Simulation summary

oxygen vacancy near the a-Al2O3/a-In3GaZn2O8 interface, 2.8 Å deep in the a-In3GaZn2O8 layer measured from interface 2, bonded to 1 Ga, 1 In and 1 Zn; r2SCAN (remark: one site in one model; one charge is only metastable; includes a wider rearrangement of the stack; not converged with the cell's size; a lower structure may be missing; the same calculation in HSE06 missed its lab check); transition level above valence band of amorphous In3GaZn2O8 (+2/+1) 2.19 eV
V_O with 2 added H near the a-HfO2/a-In3GaZn2O8 interface, 6.4 Å into the a-In3GaZn2O8 from interface 1; HSE06 (remark: one site in one model; one charge is only metastable; the glass itself may hold the carrier; the passivant doesn't stay bonded at the defect; this method missed its lab check); transition level above valence band of amorphous In3GaZn2O8 (+4/+2) 2.54 eV